Computed values

When MoN2Zr [#187] is calculated with GW (G0W0@PBE), the theoretical band gap is 0.00 eV.
We ran DFT (LDA) on S4Se3TeTi4 [#156] (in the Hf4S4Se3Te lattice) and found that its theoretical band gap is 0.00 eV.
We ran DFT-r2SCAN on O12Tl6W [#148] and found that its theoretical band gap is 0.51 eV.
We ran DFT-PBEsol on Rh5Pt4 [I4/mmm] (+1.5% uniaxial strain along [110], other dimensions held) and found that its theoretical band gap is 0.00 eV.
When TiW4 [I4/m] is calculated with DFT-HSE06, the theoretical band gap is 0.00 eV.
We ran DFT-PBEsol on Ga2IrTi6 [#189] and found that its theoretical band gap is 0.00 eV.
We ran DFT-HSE06 on I3Sc [#176] (remark: doubtful: it relaxed to a cell whose proportions differ from the given one's by over 8%) and found that its theoretical band gap is 2.78 eV.
We ran HSE06+D3(BJ) on C5H4N2O2 [#11] and found that its theoretical band gap is 4.35 eV.
When La5Sb8Y3 [#166] (+0.75% (0001) biaxial strain) is calculated with DFT-r2SCAN, the theoretical band gap is 0.00 eV.
When S3Se2TeZr3 [#156] is calculated with optB88-vdW, the theoretical band gap is 0.00 eV.
When CCl3F3Si [C2/m] is calculated with HSE06+D3, the theoretical band gap is 7.86 eV.
When ordered Hf0.5Zr0.5Ag2 [#71] (in the HfZrZn4 lattice) is calculated with DFT-PBEsol, the theoretical band gap is 0.00 eV.
We ran rev-vdW-DF2 on F6NNbO2 [#12] (1 GPa) and found that its theoretical band gap is 3.55 eV.
We ran rVV10 on BrFeN3O3 [#186] and found that its theoretical band gap is 1.16 eV.
When CdMg2S2Se [#160] is calculated with CAM-B3LYP, the theoretical band gap is 5.47 eV.
We ran DFT-PBEsol on CaMg [Pm-3m] and found that its theoretical band gap is 0.00 eV.
We ran rSCAN on GaTi2Zn [#123] (+3.6% (001) biaxial strain) and found that its theoretical band gap is 0.00 eV.
When ilmenite-type LiNbO3 (+2.25% [1-100] uniaxial strain, lateral dimensions fixed) is calculated with mBEEF, the theoretical band gap is 4.39 eV. When unstrained LiNbO3 (R3c) is measured, the band gap is 4.0 eV (approximate).
When Ba4BiI5 [#71] (under +3.38% shear between [010] and [001]) is calculated with DFT-HSE06, the theoretical band gap is 1.88 eV.
We ran WC on As6BGa2In3 [#156] and found that its theoretical band gap is 0.00 eV.
We ran DFT-HSE06 on CaCuRuSi2 [#5] and found that its theoretical band gap is 0.00 eV.
When MgBi2Te4 [R-3m] is calculated with evGW0@PBEsol, the theoretical band gap is 1.09 eV.
When PdAu4Ag [F-43m] is calculated with DFT-PBEsol, the theoretical band gap is 0.00 eV.
When Al6AuCuLa6Si4 [#189] (+4.5% (0001) biaxial strain) is calculated with DFT-PBEsol, the theoretical band gap is 0.00 eV.